DFT results

A C atom (in C5H7O; bonded to 3 H and C; one of 2 alike) of reacted acetylacetone (enol) (split into C5H7O (on Si) and OH (on Si)) on clean Si(100)-p(2×2) surface with asymmetric dimers (coverage = 0.85/nm2) was studied in r2SCAN ΔSCF on r2SCAN+rVV10 geometries (remark: not checked against measurements; other products may be lower), where its initial-state part of the C 1s shift (relative to C bonded to 3 H and C in gaseous Hacac, 1.49 Å from its heavy neighbour) equals 1.05 eV.
Within r2SCAN ΔSCF, a nearest-neighbor F_C–C_Si pair in 4H-silicon carbide in P6_3mc (4H polytype, charge +3, on the Si site with 4 C at 1.88 to 1.89 Å and the C site with 4 Si at 1.88 to 1.90 Å, atom: C with 3 C at 1.52 to 1.53 Å, part of the defect) (remark: such values missed their lab check) is found to have an initial-state part of the C 1s shift (relative to the mean over C's sites in the perfect crystal) of 4.93 eV.
Within r2SCAN ΔSCF on r2SCAN+rVV10 geometries, a C atom (in C3H8N; bonded to 3 H and N) of the adsorbed product of the step Hf(NEtMe)4 → Hf(NEtMe)3* + NEtMe* on pristine TiN(100) (coverage = 0.86/nm2) (remark: not checked against measurements; the product may have lower forms) is found to have an initial-state part of the C 1s shift (relative to C bonded to 3 H and N in gaseous Hf(NEtMe)4, after adding the adsorbate-free surface's work function) of 0.04 eV.
A C atom (bonded to 2 H and 2 C) of intact adsorbed EtCOOH on pristine Rh(111) (coverage = 1.01/nm2) was studied in r2SCAN ΔSCF on r2SCAN+rVV10 geometries (remark: not checked against measurements), where its initial-state part of the C 1s shift (relative to C bonded to 2 H and 2 C in gaseous EtCOOH, after adding the adsorbate-free surface's work function) equals 1.15 eV.
A C atom (in C6H14NSi; bonded to H, N and 2 C; one of 2 alike) of reacted SiH3(NiPr2) (split into C6H14NSi (on Ru) and 3 × H (on Ru)) on bare Ru(0001) (coverage 0.99 per nm²) was studied in r2SCAN ΔSCF on r2SCAN+rVV10 geometries (remark: not checked against measurements; other products may be lower), where its initial-state part of the C 1s shift (relative to C bonded to H, N and 2 C in gaseous SiH3(NiPr2), after adding the adsorbate-free surface's work function) equals 1.05 eV.
Within r2SCAN ΔSCF, the C_O defect in alpha-alumina in R-3c (charge +2, atom: C with 2 O at 1.54 to 1.60 Å and 3 Al at 2.02 to 2.14 Å, part of the defect) (remark: such values missed their lab check) is found to have an initial-state part of the C 1s shift (relative to C on Al's site at charge +1) of -4.68 eV.
A C atom (bonded to 3 F and C) of intact adsorbed CF3COOH on bare Cu(111) (coverage 1.14 per nm²) was studied in r2SCAN ΔSCF on r2SCAN+rVV10 geometries (remark: not checked against measurements), where its initial-state part of the C 1s shift (relative to C bonded to 3 F and C in gaseous CF3COOH, after adding the adsorbate-free surface's work function) equals 0.38 eV.
A C atom (bonded to 2 H, C and S) of intact adsorbed EtSH on pristine GaAs(110) (coverage = 0.74/nm2) was studied in r2SCAN ΔSCF on r2SCAN+rVV10 geometries (remark: not checked against measurements), where its initial-state part of the C 1s shift (relative to C bonded to 2 H, C and S in gaseous EtSH) equals 1.13 eV.
Within r2SCAN ΔSCF on r2SCAN+rVV10 geometries, a C atom (in C4F6, which has no bond to the surface; bonded to F and 2 C; one of 2 alike) of reacted octafluorocyclobutane (split into C4F6 (with no bond to the surface) and 2 × F (on Si)) on pristine (010) facet of Pnma NiSi (smallest lattice constant b) (coverage = 0.89/nm2) (remark: not checked against measurements; the thin slab distorts; the surface is metastable, as it has a lower form; other products may be lower) is found to have an initial-state part of the C 1s shift (relative to C bonded to 2 F and 2 C in gaseous C4F8, after adding the adsorbate-free surface's work function) of -1.98 eV.
A C atom (bonded to H and 2 O) of intact adsorbed HCOOH on bare amorphous InGaZnO4 (coverage 0.86 per nm²) was studied in r2SCAN ΔSCF on r2SCAN+rVV10 geometries (remark: not checked against measurements; one small patch, and a learned potential made the glass; at best metastable, as a reacted form is lower), where its initial-state part of the C 1s shift (relative to C bonded to H and 2 O in gaseous HCOOH) equals 1.53 eV.
A C atom (bonded to O and 2 C; one of 2 alike) of intact adsorbed acetylacetone (enol) on pristine InP(110) (coverage = 0.68/nm2) was studied in r2SCAN ΔSCF on r2SCAN+rVV10 geometries (remark: not checked against measurements), where its initial-state part of the C 1s shift (relative to C bonded to O and 2 C in gaseous Hacac, 1.25, 1.43 and 1.50 Å from its heavy neighbours) equals 1.57 eV.
Within r2SCAN ΔSCF on r2SCAN+rVV10 geometries, a C atom (in a molecule with no bond to the surface; bonded to H and 2 O) of intact adsorbed HCOOH on α-cristobalite SiO2(101) with 2.4 OSiMe3 and 2.4 OH per nm² (coverage 0.61 per nm²) (remark: not checked against measurements; one of several forms of this termination; at best metastable, as a reacted form is lower) is found to have an initial-state part of the C 1s shift (relative to C bonded to H and 2 O in gaseous HCOOH) of -0.02 eV.
A C atom (bonded to 3 H and C) of intact adsorbed BuSH on half-monolayer (2×1) phase of O in triply coordinated sites on Mo(110) (coverage = 0.89/nm2) was studied in r2SCAN ΔSCF on r2SCAN+rVV10 geometries (remark: not checked against measurements; at best metastable, as a reacted form is lower), where its initial-state part of the C 1s shift (relative to C bonded to 3 H and C in gaseous BuSH, after adding the adsorbate-free surface's work function) equals 0.86 eV.
Within r2SCAN ΔSCF on r2SCAN+rVV10 geometries, a C atom (in C2H3O2; bonded to 2 O and C) of reacted acetic acid (split into C2H3O2 (on Hf) and H (on O)) on amorphous HfO2 bearing 6.7 fluorine atoms per square nanometer (coverage = 0.84/nm2) (remark: not checked against measurements; one small patch, and a learned potential made the glass; the surface is metastable, as it has a lower form; other products may be lower) is found to have an initial-state part of the C 1s shift (relative to C bonded to 2 O and C in gaseous AcOH) of 1.30 eV.
A C atom (in C8H21N2Si; bonded to 3 H and C; one of 6 alike) of reacted SiH2(NHtBu)2 (split into C8H21N2Si (on Si and Ti) and H (on Si)) on pristine C54 TiSi2(001) (coverage = 0.64/nm2) was studied in r2SCAN ΔSCF on r2SCAN+rVV10 geometries (remark: not checked against measurements; the thin slab distorts; the surface is metastable, as it has a lower form; other products may be lower), where its initial-state part of the C 1s shift (relative to C bonded to 3 H and C in gaseous SiH2(NHtBu)2, after adding the adsorbate-free surface's work function) equals 0.72 eV.
Within r2SCAN ΔSCF, a nearest-neighbor H_i–C_O pair in β-gallium oxide in C2/m (charge -1, on the O site with 3 Ga at 1.84 to 1.94 Å, atom: C with 1 H at 1.08 Å and 3 Ga at 1.88 to 1.95 Å, part of the defect) (remark: such values missed their lab check) is found to have an initial-state part of the C 1s shift (relative to interstitial C at charge +4) of -9.94 eV.
A C atom (bonded to 3 H and Si; one of 3 alike) of intact adsorbed SiMe3(NMe2) on pristine RuAl(110) (coverage = 1.00/nm2) was studied in r2SCAN ΔSCF on r2SCAN+rVV10 geometries (remark: not checked against measurements), where its initial-state part of the C 1s shift (relative to C bonded to 3 H and Si in gaseous SiMe3(NMe2), after adding the adsorbate-free surface's work function) equals 1.49 eV.
A C atom (in C2H5Al; bonded to 3 H and C) of reacted AlEt3 (split into C2H5Al (on W) and 2 × C2H5 (on W)) on pristine W(110) (coverage = 0.88/nm2) was studied in r2SCAN ΔSCF on r2SCAN+rVV10 geometries (remark: not checked against measurements; other products may be lower), where its initial-state part of the C 1s shift (relative to C bonded to 3 H and C in gaseous AlEt3, after adding the adsorbate-free surface's work function) equals 1.25 eV.
Within r2SCAN ΔSCF on r2SCAN+rVV10 geometries, a C atom (bonded to 3 H and N; one of 4 alike) of intact adsorbed SiMe2(NMe2)2 on uncovered, distorted (100) face of TaN in its cubic phase (coverage = 0.65/nm2) (remark: not checked against measurements; the thin slab distorts; the surface is metastable, as it has a lower form; partly dissociated, with a bond stretched by over 18%; the slab is probably too thin, so it may be 0.4 eV off) is found to have an initial-state part of the C 1s shift (relative to C bonded to 3 H and N in gaseous SiMe2(NMe2)2, after adding the adsorbate-free surface's work function) of 0.69 eV.
Within r2SCAN ΔSCF on r2SCAN+rVV10 geometries, a C atom (in C10H9Ru; bonded to H, 2 C and Ru; one of 9 alike) of the adsorbed product of the step RuCp2 → C10H9Ru* + H* (RuCp2 dissociates at a C-H bond of a ring) on pristine Pt(111) (coverage = 0.94/nm2) (remark: not checked against measurements; the program warned about the relaxation's electronic state; the product may have lower forms) is found to have an initial-state part of the C 1s shift (relative to C bonded to H, 2 C and Ru in gaseous RuCp2, after adding the adsorbate-free surface's work function) of 2.44 eV.
A C atom (bonded to 3 H and N; C-N 1.45 Å; one of 2 alike) of intact adsorbed Ti(NMe2)4 on pristine NiAl(110) (coverage = 1.08/nm2) was studied in r2SCAN ΔSCF on r2SCAN+rVV10 geometries (remark: not checked against measurements), where its initial-state part of the C 1s shift (relative to C bonded to 3 H and N in gaseous Ti(NMe2)4, after adding the adsorbate-free surface's work function) equals 1.83 eV.
A C atom (bonded to 2 C and N) of intact adsorbed aniline on pristine GaN(10-10) (coverage = 1.01/nm2) was studied in r2SCAN ΔSCF on r2SCAN+rVV10 geometries (remark: not checked against measurements), where its initial-state part of the C 1s shift (relative to C bonded to N and 2 C in gaseous aniline) equals 1.72 eV.
A C atom (bonded to H and 2 C; one of 3 alike) of intact adsorbed pyridine on clean Ge(100)-p(2×2) surface with asymmetric dimers (coverage = 0.78/nm2) was studied in r2SCAN ΔSCF on r2SCAN+rVV10 geometries (remark: not checked against measurements), where its initial-state part of the C 1s shift (relative to C bonded to H and 2 C in gaseous pyridine, 1.39 and 1.39 Å from its heavy neighbours) equals 1.69 eV.
A C atom (in CHO2; bonded to H and 2 O) of reacted HCOOH (split into CHO2 (on Zn) and H (on O)) on fluorinated wurtzite ZnO(10-10), with 11.9 F per nm² (coverage = 0.75/nm2) was studied in r2SCAN ΔSCF on r2SCAN+rVV10 geometries (remark: not checked against measurements; the surface is metastable, as it has a lower form; other products may be lower), where its initial-state part of the C 1s shift (relative to C bonded to H and 2 O in gaseous HCOOH) equals 1.46 eV.